With r2SCAN+rVV10, we obtain for Cr3BS6 (space group Pnma) an enthalpy of formation of -0.9 eV atom⁻¹. With r²SCAN, we obtain for MgB2C2 (space group Pnnm) an enthalpy of formation of -0.2 eV atom⁻¹. Calculations on scheelite lithium yttrium tetrafluoride with HSE yield a computed band gap Eg of 10.3 eV. In experiments on LiYF4 (I41/a), the optical gap is 10.5 eV (host band transition energy). Calculations on ZrRuO4 (space group I41md) with r²SCAN yield a mass per unit volume of 6.03 g/cm3, a signed distance to the hull of all other phases (positive above) of 123 meV per atom and an energy of cohesion of 6.24 eV atom⁻¹. Calculations on Mo9Si (space group C2/m) with r²SCAN yield an enthalpy of formation of -0.1 eV atom⁻¹. Calculations on Mo2MnB4 (space group Immm) with r²SCAN yield a total magnetic moment per atom of 0.0 Bohr magnetons per atom. With r2SCAN+U, we obtain for Mn2VO6 (space group P21/c) a largest site-resolved magnetic moment of 2.62 Bohr magnetons, a magnetisation μ0M of 0.00 T and a ferromagnetic stabilization energy relative to the lowest competing magnetic order of -7 meV per magnetic atom. With r²SCAN, we obtain for AlVO4 (space group Cmcm) (no spin) a computed band gap Eg of 3.5 eV. Calculations on NaAgCuAuS2 (space group P2/m) with r²SCAN yield a mass per unit volume of 6.35 g/cm3, a signed distance to the hull of all other phases (positive above) of 37 meV per atom and an energy of cohesion of 3.33 eV atom⁻¹. With r2SCAN+D4, we obtain for W3Se2S14 (space group P1) an enthalpy of formation of -0.4 eV atom⁻¹. Calculations on NbSbSe4 (space group P3) with r2SCAN+rVV10 (remark: the magnetic order is undecided) yield a total magnetic moment per atom of 0.1 Bohr magnetons per atom. With r2SCAN+rVV10, we obtain for NiSnSb2S6 (space group Pmn21) an average volume per atom of 22 Å³ per atom. With derived from diffusion Monte Carlo on cohesion (with LDA's fixed nodes) and from the RPA on formation and cohesion (on r2SCAN's orbitals), we obtain for chalcopyrite BeSiAs2 (space group I-42d) a RPA underestimate of E_coh of 0.14 eV atom⁻¹. With HSE, we obtain for BeB2O4 (space group I-42d) a computed band gap Eg of 9.6 eV. Calculations on orthorhombic lithium tetrahydridoborate with r²SCAN yield an average volume per atom of 9 Å³ per atom. With r2SCAN+rVV10, we obtain for CuInSn2SiN4 (space group P21/c) an average volume per atom of 15 Å³ per atom.